formula, space group, theory, hyperbolic spectral bandwidth Δ(ħω) [eV], mean imaginary dielectric constant ε₂ due to interband transitions at wavelengths of 800 to 2500 nm
SiZr5, Cmmm, r²SCAN, 0.00, 43
TiW3, Immm, r²SCAN, 0.00, 45
SnBi3, Pmmn, r²SCAN+rVV10, 0.36, 46
AuBiPd, I4mm, r²SCAN, 0.00, 27